First-principles data

Q: What does vdW-DF2 give for orthorhombic CrIrTe in Cmcm, no. 63?
A: The D(E) averaged from about 0.2 eV below to about 0.2 eV above EF is 0.419 states/eV per atom.

Q: What does r²SCAN-L give for Cd2AuZn3 in R-3m?
A: The D(E) averaged from about 0.2 eV below to about 0.2 eV above EF is 0.258 states/eV per atom.